Relaxed structures from a DFT study of an Al vacancy near the interface of SiO2 on the polar faces of Al0.25Ga0.75N

They can include metastable forms and reference structures, such as a clean host or a free molecule. Learned potentials proposed many of the starting structures, and made any amorphous part.

A periodic cell (Al39Ga118H12N150O146Si66, charge -1, net moment 2 μB), relaxed in HSE06:
531
Lattice="11.0371 11.4701 0 -11.9201 11.4701 0 0.8757 -0.6175 24.9292" pbc="T T T"
N 2.293 8.84 0.441
N 1.852 20.303 0.45
N -2.995 7.179 0.484
N -3.431 18.647 0.494
N -6.864 11.058 0.594
N 4.615 11.061 0.586
N -2.088 4.154 0.678
N 3.289 5.717 0.713
N 0.153 6.446 0.7
N -6.064 7.927 0.69
N 5.422 7.932 0.676
N -2.527 15.626 0.687
N -5.685 16.359 0.741
N 5.792 16.36 0.747
N 2.846 17.181 0.724
N -0.288 17.912 0.71
N 1.027 3.386 0.836
N -0.734 9.567 0.829
N -3.706 10.319 0.846
N 7.776 10.319 0.846
N -1.171 21.031 0.846
N -1.115 1.133 0.93
N -10.047 11.878 0.87
N 1.43 11.886 0.868
N -1.558 12.604 0.933
N -4.707 13.373 0.874
N 6.773 13.371 0.871
N 0.584 14.861 0.855
N -7.792 14.16 0.952
N 3.684 14.16 0.962
Ga -3.457 5.407 1.249
Ga -1.197 7.719 1.217
Ga -7.393 9.294 1.219
Ga 4.09 9.297 1.216
Ga -1.633 19.18 1.237
Ga -0.333 4.692 1.32
Ga 1.914 7.039 1.258
Ga -4.269 8.51 1.306
Ga 7.212 8.511 1.309
Al -10.433 10.059 1.283
Al 1.041 10.066 1.278
Ga -8.183 12.314 1.316
Ga 3.293 12.311 1.323
Ga -0.775 16.165 1.342
Ga -3.899 16.877 1.254
Ga 1.472 18.497 1.27
Ga 2.779 3.969 1.409
Al 5.018 6.176 1.362
Al -2.001 10.854 1.434
Al 9.478 10.854 1.434
Ga -5.136 11.553 1.354
Ga 6.34 11.551 1.355
Ga -2.919 13.862 1.409
Ga 8.559 13.861 1.405
Ga 2.337 15.438 1.432
Al 4.57 17.638 1.378
Al 0.584 1.651 1.457
Al 0.142 13.122 1.464
Ga -6.02 14.642 1.504
Ga 5.458 14.637 1.504
N -3.455 5.448 3.235
N 1.957 7.02 3.246
N -1.226 7.727 3.186
N -7.384 9.226 3.217
N 4.107 9.224 3.192
N 1.081 9.986 3.177
N -3.896 16.922 3.238
N -1.655 19.19 3.212
N 0.652 21.451 3.199
N 0.618 1.644 3.318
N 2.793 3.999 3.34
N -0.321 4.683 3.26
N 5.002 6.225 3.256
N -4.335 8.485 3.25
N 7.154 8.485 3.252
N -2.051 10.797 3.304
N 9.436 10.795 3.305
N -5.16 11.561 3.301
N 6.322 11.557 3.298
N -8.204 12.326 3.285
N 3.274 12.319 3.288
N 0.173 13.116 3.321
N -2.961 13.879 3.348
N 8.521 13.874 3.344
N -0.763 16.162 3.284
N 4.554 17.686 3.276
N 1.521 18.481 3.254
N -6.025 14.681 3.413
N 5.457 14.674 3.413
N 2.356 15.466 3.362
Ga 0.159 6.491 3.812
Ga -0.704 9.503 3.849
Ga 1.019 3.442 3.933
Ga -2.097 4.208 3.914
Al 3.248 5.765 3.854
Ga -2.979 7.223 3.882
Al -6.068 7.986 3.861
Al 5.412 7.994 3.857
Al 2.378 8.777 3.914
Ga -3.831 10.275 3.909
Ga 7.649 10.276 3.911
Ga -6.917 11.019 3.915
Ga 4.559 11.008 3.925
Ga -9.98 11.797 3.872
Ga 1.495 11.786 3.884
Ga -1.609 12.596 3.921
Ga 9.872 12.594 3.921
Ga -7.813 14.13 3.942
Ga 3.669 14.118 3.947
Ga 0.577 14.906 3.944
Ga -2.541 15.683 3.923
Al 5.868 16.443 3.919
Al -5.613 16.453 3.919
Al 2.81 17.216 3.909
Ga -0.288 17.951 3.874
Ga -3.418 18.694 3.893
Al 1.932 20.226 3.88
Ga -1.149 20.971 3.857
Ga -4.724 13.347 3.967
Ga 6.756 13.339 3.965
N 3.425 5.572 5.734
N -0.132 6.359 5.734
N 2.454 8.925 5.733
N -3 7.247 5.832
N -6.085 8.023 5.77
N 5.419 8.033 5.766
N -0.724 9.52 5.794
N -9.992 11.804 5.817
N 1.468 11.839 5.821
N -5.591 16.444 5.813
N 5.868 16.44 5.812
N 2.779 17.224 5.809
N -0.267 17.925 5.845
N -3.405 18.719 5.843
N 1.949 20.205 5.805
N -1.155 20.982 5.803
N 0.983 3.434 5.866
N -2.069 4.197 5.86
N -3.875 10.31 5.863
N 7.621 10.312 5.865
N -6.894 11.002 5.878
N 4.62 11.033 5.879
N -1.623 12.591 5.852
N 9.867 12.58 5.855
N -4.746 13.312 5.899
N 6.741 13.313 5.897
N -7.815 14.105 5.879
N 3.661 14.12 5.883
N 0.54 14.927 5.871
N -2.488 15.687 5.866
Al -7.351 9.249 6.443
Al 4.113 9.261 6.422
Ga 1.076 10.002 6.416
Ga -2.061 10.789 6.427
Ga 9.422 10.779 6.44
Ga -2.955 13.872 6.45
Ga 2.328 15.424 6.45
Al -0.748 16.17 6.448
Al 1.475 18.448 6.416
Ga 0.602 21.496 6.444
Ga 0.603 1.609 6.465
Ga 2.754 3.917 6.481
Al -0.334 4.624 6.473
Ga -3.417 5.461 6.511
Ga 5.049 6.283 6.529
Ga -1.234 7.785 6.455
Ga -4.333 8.512 6.488
Ga 7.165 8.516 6.492
Al -5.169 11.558 6.476
Al 6.321 11.562 6.479
Ga -8.23 12.301 6.475
Ga 3.245 12.298 6.459
Ga 0.156 13.102 6.454
Ga 8.52 13.854 6.454
Ga -6.037 14.663 6.487
Ga 5.441 14.653 6.485
Ga -3.842 16.937 6.516
Ga 4.556 17.713 6.497
Ga -1.629 19.214 6.452
N -0.317 4.64 8.333
N 4.183 9.225 8.342
N -0.75 16.137 8.33
N 1.477 18.425 8.319
N 0.636 1.574 8.404
N 2.803 3.887 8.392
N -1.237 7.76 8.38
N -4.367 8.478 8.45
N -7.315 9.224 8.355
N 1.038 10.085 8.395
N -2.069 10.769 8.361
N 9.427 10.766 8.374
N -5.179 11.576 8.37
N 6.314 11.576 8.372
N -8.259 12.343 8.43
N 3.217 12.348 8.421
N 0.18 13.057 8.396
N 8.522 13.847 8.37
N -2.961 13.857 8.367
N -6.067 14.697 8.441
N 5.41 14.691 8.439
N 2.357 15.384 8.386
N -1.656 19.238 8.396
N 0.61 21.556 8.408
N -3.46 5.434 8.46
N 5.074 6.242 8.497
N 7.127 8.479 8.455
N -3.89 16.911 8.466
N 4.606 17.709 8.49
N 1.918 6.919 8.821
Ga 0.068 6.442 8.939
Ga 2.383 8.759 8.866
Al -7.808 14.132 8.949
Al 3.662 14.137 8.933
Ga -0.338 17.931 8.927
Ga 1.927 20.225 8.902
Ga 1.023 3.387 9.045
Ga -2.084 4.155 9.024
Ga -0.734 9.525 9.025
Ga -3.842 10.279 8.987
Ga 7.645 10.28 8.996
Ga -6.929 11.029 9.017
Ga 4.554 11.022 9.003
Al -9.983 11.833 9.024
Al 1.485 11.834 8.984
Ga -1.632 12.569 8.953
Ga 9.855 12.569 8.967
Ga -4.727 13.376 9.018
Ga 6.754 13.371 9.02
Ga 0.576 14.86 9.025
Ga -2.515 15.633 9.016
Ga 2.824 17.146 9.026
Ga 3.309 5.635 9.051
Ga -2.99 7.23 9.102
Al -6.072 8 9.145
Al -5.6 16.418 9.147
Al 5.866 16.412 9.135
Ga -3.42 18.708 9.102
Ga -1.163 21.003 9.058
Al 5.409 8.01 9.157
Al 1.87 6.958 10.819
N -7.839 14.179 10.786
N 3.63 14.176 10.778
N -0.3 17.956 10.848
N 1.9 20.153 10.838
N -2.063 4.097 10.929
N 0.076 6.48 10.881
N 2.357 8.762 10.861
N -3.818 10.288 10.903
N 7.682 10.288 10.909
N 1.499 11.862 10.938
N -1.647 12.584 10.855
N 9.852 12.584 10.868
N -2.497 15.572 10.928
N 0.983 3.313 10.975
N 3.225 5.688 11.05
N -2.983 7.23 11.036
N -0.719 9.563 11.016
N -6.967 11.009 11.008
N 4.528 11.018 10.989
N -9.953 11.845 10.972
N -4.679 13.377 10.963
N 6.808 13.378 10.963
N 0.535 14.781 10.971
N 2.748 17.184 11.011
N -3.394 18.707 11.041
N -6.158 8.07 11.132
N 5.34 8.075 11.139
N -5.607 16.395 11.106
N 5.857 16.39 11.095
N -1.116 21.043 11.053
Al 1.42 18.415 11.158
Ga 1.093 10.042 11.378
Ga 3.312 12.423 11.389
Ga -8.151 12.45 11.444
Al 0.54 1.552 11.539
Ga -0.29 4.686 11.526
Ga -2.078 10.827 11.506
Ga 9.417 10.832 11.53
Ga -5.149 11.581 11.516
Ga 6.333 11.58 11.51
Al 0.079 13.012 11.524
Al -2.916 13.835 11.539
Al 8.572 13.835 11.544
Ga -0.735 16.144 11.515
Ga 0.703 21.509 11.514
Ga 5.372 14.539 11.584
Ga -6.108 14.55 11.588
Ga 2.295 15.347 11.647
Ga 2.737 3.903 11.677
Ga -3.329 5.398 11.669
Ga -1.169 7.715 11.74
Ga -4.28 8.534 11.67
Ga 7.202 8.537 11.678
Al -7.555 9.319 11.658
Al 3.932 9.331 11.699
Ga -3.77 16.874 11.671
Ga -1.604 19.205 11.726
Ga 4.946 6.215 11.817
Ga 4.522 17.679 11.791
O -8.761 9.664 13.116
O -0.221 12.426 13.14
O -6.796 13.502 13.062
O 4.71 13.518 13.056
O 0.255 0.974 13.159
H 2.766 3.649 13.186
O 2.958 9.679 13.207
O -2.619 13.605 13.232
O 8.879 13.61 13.236
H 2.348 15.244 13.172
O -0.534 16.641 13.245
H -1.371 19.328 13.241
O -0.105 5.059 13.282
H -1.047 7.899 13.26
O -4.998 11.385 13.283
O 6.495 11.371 13.277
O -2.788 5.252 13.388
O -3.964 8.913 13.434
O 7.567 8.918 13.44
O -3.214 16.733 13.385
O 5.02 6.094 13.65
O 4.538 17.546 13.623
O -2.407 11.043 13.709
O 9.112 11.05 13.666
Si -1.628 12.553 13.928
Si 9.876 12.564 13.929
Si -3.984 10.401 14.022
Si 7.537 10.414 14.01
Si -1.4 5.202 14.199
Si -1.825 16.722 14.191
Si -8.465 9.274 14.71
Si 4.824 13.746 14.661
Si -6.679 13.751 14.67
O 3.296 7.648 14.842
Si 3.148 9.237 14.773
O -5.534 14.916 14.837
O 5.996 14.879 14.849
O 2.877 19.174 14.756
Si 4.192 6.32 15.009
O -7.119 10.103 14.959
Si 3.738 17.82 14.992
O 4.548 9.922 15.135
O 3.07 5.16 15.23
O -1.361 6.519 15.182
O -8.166 14.118 15.198
O 3.347 14.177 15.17
O -1.707 15.482 15.217
O -1.823 18.029 15.187
O -1.326 3.981 15.259
O 2.599 16.685 15.25
O -0.833 1.445 15.471
O -4.548 10.452 15.55
O -1.272 12.932 15.457
O 7.06 10.538 15.556
O -6.228 12.503 15.58
O 5.209 12.463 15.552
O 1.177 3.213 15.694
O 0.763 14.684 15.675
Si 2.717 3.709 15.833
O -9.637 9.548 15.799
O 1.96 9.59 15.838
Si 2.293 15.203 15.825
Si -6.077 10.93 15.869
Si 5.512 10.927 15.921
O -4.131 17.036 15.947
Si -0.389 2.93 16.012
O -3.675 5.553 15.959
Si -0.807 14.413 15.987
Si -4.758 15.524 16.125
Si 6.735 15.51 16.144
O -6.365 6.526 16.346
Si -2.481 6.642 16.316
Si -2.949 18.13 16.322
O 5.12 6.484 16.372
O -2.785 8.241 16.544
O 8.642 8.25 16.578
O -0.51 9.652 16.652
O -3.716 14.456 16.744
O -1.027 21.148 16.703
O 7.737 14.434 16.815
Si 1.026 9.41 17.158
O 5.547 15.706 17.232
Si 0.515 20.873 17.164
O -5.908 15.681 17.258
O 2.988 3.788 17.405
Si -1.952 9.378 17.359
Si 9.453 9.387 17.415
O -6.534 10.582 17.372
O 2.565 15.256 17.397
O 5.145 10.654 17.457
O -0.801 3.019 17.589
O -2.835 10.717 17.637
O -1.233 14.504 17.56
Si 5.646 5.716 17.723
O 8.569 10.714 17.745
Si 5.201 17.213 17.697
O -1.956 6.169 17.774
O -2.407 17.642 17.769
O 1.125 7.957 17.925
O 0.631 19.42 17.923
Si -2.341 2.941 18.129
Si -2.781 14.414 18.076
O -10.019 10.543 18.222
O 1.462 10.558 18.241
O 6.97 6.249 18.549
O -4.511 6.263 18.529
Si 2.719 16.089 18.747
O 3.98 17.11 18.741
Si 3.154 4.609 18.761
O 4.428 5.613 18.768
Si -2.996 5.767 18.949
O -1.543 8.913 18.86
Si -6.499 11.019 18.924
O -2.971 13.037 18.874
O -2.037 20.362 18.901
O 1.864 5.558 18.985
Si 5.024 11.067 19.002
Si -3.402 11.495 18.964
O 8.538 13.049 18.959
O 1.417 17.025 18.952
Si -3.433 17.223 18.95
O -2.822 4.158 19.103
Si 8.073 11.518 19.087
O -7.394 12.36 19.134
O 4.081 12.383 19.144
O -3.261 15.611 19.073
O -4.975 11.413 19.192
Si 1.426 7.085 19.283
Si 0.967 18.542 19.271
O 6.512 11.495 19.401
Si -10.198 11.095 19.747
O 3.403 3.428 19.821
O -6.979 9.728 19.804
O 4.5 9.756 19.825
Si 1.277 11.111 19.762
O 2.965 14.92 19.821
O 2.126 1.174 19.951
O 2.656 7.829 20.019
O 1.687 12.661 19.971
O 2.198 19.292 19.997
Si -8.314 13.322 20.078
Si 3.164 13.344 20.09
Si -1.476 9.842 20.193
Si 10.005 9.82 20.23
O 11.237 10.85 20.182
O -0.251 10.881 20.195
O -2.525 6.499 20.303
O 0.146 6.903 20.287
O -2.78 10.771 20.274
O -2.957 17.937 20.314
O -0.295 18.338 20.29
O 8.725 10.772 20.37
Si -8.174 9.107 20.713
Si 3.307 9.124 20.729
O -9.289 10.271 20.792
O 2.18 10.278 20.807
Si -1.247 7.134 21.068
Si -1.681 18.574 21.08
O -1.387 8.724 21.334
O -1.795 20.165 21.359
O -7.577 13.362 21.51
O 3.91 13.387 21.517
O -6.129 11.218 22.103
O 5.332 11.224 22.117
O -7.832 8.654 22.241
O 3.653 8.674 22.256
O -1.359 6.474 22.579
Si -6.675 12.63 22.603
Si 4.801 12.643 22.613
O -1.792 17.923 22.593
O 5.358 4.199 23.226
O 1.565 7.318 23.242
O -5.334 8.635 23.173
O 6.165 8.637 23.154
O 4.917 15.676 23.231
O 1.127 18.775 23.25
O 0.002 4.284 23.29
O 2.763 4.715 23.337
O -0.435 15.739 23.294
O 2.319 16.173 23.349
O -1.267 1.924 23.373
O -2.699 4.105 23.379
O -4.077 6.261 23.396
O -5.487 13.413 23.381
O -1.721 13.388 23.385
O 5.996 13.418 23.387
O -3.139 15.57 23.383
O -4.508 17.729 23.394
O 1.548 0.867 23.509
O 4.692 6.614 23.538
Ga -5.461 10.372 23.538
Ga 6.017 10.371 23.538
O 1.101 12.35 23.51
O -2.749 8.336 23.563
O 8.744 8.331 23.568
Si 2.701 8.39 23.556
O -1.149 10.353 23.634
O 10.333 10.352 23.636
O -3.72 10.908 23.583
O 7.76 10.905 23.581
O 4.235 18.083 23.552
Si 2.266 19.844 23.553
Ga 1.198 5.578 23.675
Si -2.522 6.752 23.675
O -9.461 9.858 23.675
O 2.01 9.873 23.675
O -7.794 12.121 23.74
O 3.675 12.147 23.745
Ga -4.9 15.19 23.725
Ga 6.578 15.192 23.73
Ga 0.754 17.036 23.687
Si -2.955 18.217 23.685
Si -1.271 3.466 23.793
Si 4.212 5.085 23.841
Si -5.328 7.234 23.845
Si 6.162 7.238 23.834
Si -1.712 14.931 23.801
Ga -0.2 0.594 23.881
Ga -0.642 12.064 23.884
Si 3.766 16.548 23.853
Si -2.618 9.857 24.009
Si 8.862 9.855 24.01
Si -9.202 11.408 24.042
Si 2.273 11.423 24.044
H 1.929 2.74 24.743
H 0.084 9.055 24.741
H -3.87 12.726 24.78
H 7.606 12.723 24.777
H 1.487 14.223 24.761
H -0.35 20.512 24.756
H -6.812 13.574 24.869
H 4.651 13.579 24.879
